When Sr3Ru2O5Br2 in I4/mmm, #139 is calculated with PBEsol, the density of states within about 0.4 eV of the Fermi level is 0.623 states/eV per atom.
When Sr3Ir2O7 in Ccce, #68 (-2% strain applied along the [100] axis) is calculated with PBEsol (remark: doubtful), the density of states within about 0.4 eV of the Fermi level is 0.509 states/eV per atom.
We ran PBE on ZrTaTi2Si4 in Cmmm, #65 and found that its density of states within about 0.4 eV of the Fermi level is 0.562 states/eV per atom.
We ran r2SCAN on Sn6P3I2Cl in C2/m, #12 (0.5 GPa) and found that its density of states within about 0.4 eV of the Fermi level is 0.113 states/eV per atom.
In experiments on FePd (CuAuI type, P4/mmm), the ordered moment is 2.85 μB (for Fe). We ran PBE on FePd (iron palladium) in R-3m, #166 (ferromagnetic configuration) and found that its density of states within about 0.4 eV of the Fermi level is 0.956 states/eV per atom, its spin polarisation near the Fermi level is -66.65 % and its largest spin moment on one atom is 2.903 μB.
When Zr5TiN6 in C2/m, #12 (+4.5% strain applied along the [001] axis) is calculated with r²SCAN+rVV10, the density of states within about 0.4 eV of the Fermi level is 0.353 states/eV per atom.
When Nb3VO8 in Cmmm (+2.4% uniaxial strain along [001], other dimensions held) is calculated with r2SCAN, the density of states within about 0.4 eV of the Fermi level is 0.302 states/eV per atom, the spin polarisation near the Fermi level is 74.77 %, the largest spin moment on one atom is 2.261 μB, the energy relative to the unstrained cell is 7.052 meV/atom and the uniaxial stress, positive in tension is 8.474 GPa.
When Ba4Mg2In2Si3Ge in Fmm2, #42 (+1% strain applied along the [001] axis) is calculated with optB88-vdW, the density of states within about 0.4 eV of the Fermi level is 0.454 states/eV per atom.